Computed values

When the reaction Si(nBu)(OH)3 → C4H11O3Si* + H* (by O-H scission, opening one of the surface's Si-N bonds; Si(nBu)(OH)3 = butyltrihydroxysilane) on amorphous Si3N4 with 4.3 NH2 and 4.3 NH per nm² (1.16 nm² cell, gas at 10 Pa) is calculated with transition-state theory on r²SCAN+rVV10 (remark: this method missed its lab check on sticking probabilities; crowded by its periodic images; its edge-sharing tetrahedra may be unusually reactive; one patch of a glass that a learned potential made; the slab has a lower form), the Arrhenius activation energy at 250 °C, relative to the adsorbed state is 1.04 eV, the log10 of the prefactor of the reaction from the adsorbed state in s⁻¹ at 250 °C is 12.3, the log10(k/s⁻¹) from the adsorbed state at 250 °C is 2.3, the log10 of the back-reaction rate constant in s⁻¹ at 250 °C is -2.7 and the log10 of the forward rate per site in s⁻¹ at 250 °C, ignoring the reverse reaction is -0.6.

When the reaction O-[C4H12NSi]* + Zr(NMe2)4 → O-Zr(NMe2)3* + [C4H12NSi]NMe2* (Zr(NMe2)4 = tetrakis(dimethylamido)zirconium) at a full inhibitor layer of bis(dimethylamino)dimethylsilane (bound by SiMe2(NMe2)2 + H* → SiC4H12N* + C2H7N; 2.3 per nm²) on hydroxylated monoclinic ZrO2(-111), with 4.5 bridging OH per nm² (1.33 nm² cell, gas at 10 Pa) is calculated with transition-state theory on ωB97M-V//r²SCAN+rVV10 (remark: not checked against measurements; from a constrained structure, not a true saddle; the reference layer relaxed to a lower form; with estimated vibrations), the Arrhenius activation energy at 250 °C, relative to the adsorbed state is 3.65 eV, the log10(k/s⁻¹) from the adsorbed state at 250 °C is -28.4 and the log10 γ (γ = reaction probability per collision) at 250 °C is -41.7.

We ran transition-state theory on optB88-vdW//r²SCAN+rVV10 on the reaction O-H* + Si(OH)(OtBu)3 → O-Si(OH)(OtBu)2* + tBuOH (Si(OH)(OtBu)3 = tris(tert-butoxy)(hydroxy)silane) on methylated a-SiO2 (SiOCH model) with 2.8 Si-CH3 and 1.4 OH per nm² (surface cell area 1.45 nm², p = 10 Pa) (remark: r2SCAN+rVV10 missed its lab check on sticking probabilities; one patch of a glass that a learned potential made; the slab may have a lower form) and found that its Arrhenius activation energy at 250 °C, relative to the adsorbed state is 1.08 eV, its log10(k/s⁻¹) from the adsorbed state at 250 °C is 1.4, its log10 of the back-reaction rate constant in s⁻¹ at 250 °C is 1.1 and its log10 γ (γ = reaction probability per collision) at 250 °C is -6.4.

We ran transition-state theory on rev-vdW-DF2//r²SCAN+rVV10 on the reaction [C4H9S]* + HfCl4 → Cl* + [C4H9S]HfCl3 at a full inhibitor layer of butanethiol (bound by BuSH → C4H9S* + ½ H2; 6.1 per nm²), less one molecule per cell, on bare copper(111) (surface cell area 1.48 nm², p = 10 Pa) (remark: not checked against measurements; from a constrained structure, not a true saddle; the products lie above the transition state; the top may be a constrained point on the way into the layer; with estimated vibrations) and found that its Arrhenius activation energy at 250 °C, relative to the adsorbed state is 1.11 eV, its log10(k/s⁻¹) from the adsorbed state at 250 °C is 1.3 and its log10 γ (γ = reaction probability per collision) at 250 °C is -11.9.

We ran transition-state theory on rev-vdW-DF2//r²SCAN+rVV10 on the reaction Ru(EtCp)2 → C14H17Ru* + H* (by C-H scission; Ru(EtCp)2 = bis(ethylcyclopentadienyl)ruthenium) at a full inhibitor layer of hexanethiol (bound by HexSH → C6H13S* + ½ H2; 5.7 per nm²), less one molecule per cell, on bare Ru(0001) (1.57 nm² cell, gas at 10 Pa) (remark: not checked against measurements; with estimated vibrations) and found that its Arrhenius activation energy at 250 °C, relative to the adsorbed state is 1.54 eV, its log10(k/s⁻¹) from the adsorbed state at 250 °C is -2.0, its log10 of the back-reaction rate constant in s⁻¹ at 250 °C is 6.1 and its log10 γ (γ = reaction probability per collision) at 250 °C is -16.5.

When the reaction RuCp2 → C10H9Ru* + H* (by C-H scission, with the H going to the surface's N; RuCp2 = bis(cyclopentadienyl)ruthenium) at a full inhibitor layer of acetylacetone (enol) (bound by Hacac → C5H7O2* + ½ H2; 3.4 per nm²), less one molecule per cell, on TiN (100), bare (surface cell area 1.78 nm², p = 10 Pa) is calculated with transition-state theory on rev-vdW-DF2//r²SCAN+rVV10 (remark: not checked against measurements; with estimated vibrations), the Arrhenius activation energy at 250 °C, relative to the adsorbed state is 2.36 eV, the log10(k/s⁻¹) from the adsorbed state at 250 °C is -10.0, the log10 of the back-reaction rate constant in s⁻¹ at 250 °C is 9.1 and the log10 of the forward rate per site in s⁻¹ at 250 °C, ignoring the reverse reaction is -18.6.

When the reaction [C6H6N]* + HfCl4 → Cl* + [C6H6N]HfCl3 at a full inhibitor layer of aniline (bound by aniline + OH* → C6H6N* + H2O; 4.3 per nm²) on amorphous InGaZnO4 film surface with an areal OH density of 6.9/nm² (surface cell area 1.16 nm², p = 10 Pa) is calculated with transition-state theory on r²SCAN+rVV10 (remark: not checked against measurements; one patch of a glass that a learned potential made; the slab has a lower form; with estimated vibrations), the Arrhenius activation energy at 250 °C, relative to the adsorbed state is 1.18 eV, the log10 of the prefactor of the reaction from the adsorbed state in s⁻¹ at 250 °C is 11.5, the log10(k/s⁻¹) from the adsorbed state at 250 °C is 0.1, the log10 of the back-reaction rate constant in s⁻¹ at 250 °C is 9.5 and the log10 γ (γ = reaction probability per collision) at 250 °C is -12.0.

We ran transition-state theory on optB88-vdW//r²SCAN+rVV10 on the reaction Ru(dmbd)(CO)3 → Ru(dmbd)(CO)2* + CO (Ru(dmbd)(CO)3 = tricarbonyl(2,3-dimethylbutadiene)ruthenium) on AlN(0001) with every outermost Al atom capped, 75% by NH2 and 25% by NH3 (surface cell area 1.00 nm², p = 10 Pa) (remark: r2SCAN+rVV10 missed its lab check on sticking probabilities; a lower path may exist; the polar slab has an unscreened field; the saddle may be that of another motion) and found that its Arrhenius activation energy at 250 °C, relative to the adsorbed state is 1.74 eV, its log10(k/s⁻¹) from the adsorbed state at 250 °C is -2.6, its log10 of the back-reaction rate constant in s⁻¹ at 250 °C is 7.4 and its log10 γ (γ = reaction probability per collision) at 250 °C is -13.8.